Computed values

Within r2SCAN, by a search for non-collinear orders, ScFe6Al6 [Immm] is found to have a total magnetic moment allowing for noncollinear order of 11.67 μB per formula unit. Ta2Mn3Si [P63/mmc] was studied in r2SCAN, by a search for non-collinear orders, where its total magnetic moment allowing for noncollinear order equals 0.00 μB per formula unit. CoRu [Pmma] was studied in r2SCAN, by a search for non-collinear orders, where its total magnetic moment allowing for noncollinear order equals 0.00 μB per formula unit.